{"formula": "monoclinic HfO2", "sg": "P21/c", "case": "La on Hf's site next to interstitial H, charge +1, spin 1/2, about C1 symmetry, nucleus: O with 2 Hf at 2.05 to 2.10 Å, 1 O at 2.09 Å and 1 La at 2.34 Å, with the most spin", "xc": "r2SCAN on HSE06 geometries", "¹⁷O CQ [MHz]": -7.26, "atomic spin population (Voronoi partitioning) [electrons]": 0.456}
{"formula": "Ga-Zn-O in the amorphous phase (Ga:Zn at. ratio 1:5)", "case": "Zn atom (neighbours O at 1.95, 1.98, 2.03 and 2.13 Å; nearest metal Zn at 2.87 Å; 3.05 Å from the defect) at an O vacancy (charge +1; the missing O was bonded to 4 Zn; nearest metals Zn at 1.8 Å, Zn at 2.3 Å, Zn at 2.5 Å, Zn at 2.7 Å and Zn at 3.1 Å)", "xc": "r²SCAN", "remark": "a learned potential made the glass; it may ionize in a larger cell; this form is never the stable one in HSE06", "atomic s spin population ρs in the PAW sphere [electrons]": 0.006, "atomic p spin population (PAW sphere) [electrons]": 0.005, "local d spin magnetization in the PAW sphere [electrons]": 0.005}
{"formula": "clean W(110) surface", "case": "reaction HfCp(OMe)3 → HfC8H12O3* + H* + H* (in which further bonds part too; HfCp(OMe)3 = (cyclopentadienyl)trimethoxohafnium), 1.13 nm² cell, gas at 10 Pa", "xc": "transition-state theory on rev-vdW-DF2//r2SCAN+rVV10", "remark": "this method missed its lab check on sticking probabilities; with estimated vibrations", "Arrhenius Ea of the reaction from the adsorbed state at 250 °C [eV]": 0.35, "log10 of the first-order rate constant for reaction of the adsorbed species, in s⁻¹, at 250 °C": 8.5, "log10 of the reactive sticking coefficient at 250 °C": 0.0}
{"formula": "diamond cubic Si", "case": "(Pt_Si–O_i) defect complex, charge -1, spin 1/2, about Cs symmetry, nucleus: Si with 4 Si at 2.33 to 2.37 Å, 3.99 Å from the atom with the most spin, mean of 2 alike", "xc": "HSE06", "remark": "sensitive to the k-mesh; rough, as it's sensitive to the k-mesh; the isotropic part lacks core polarization", "isotropic hyperfine constant a(²⁹Si) [MHz]": -16.7, "axial component b of the ²⁹Si hyperfine tensor (A∥ = a + 2b) [MHz]": -2.89}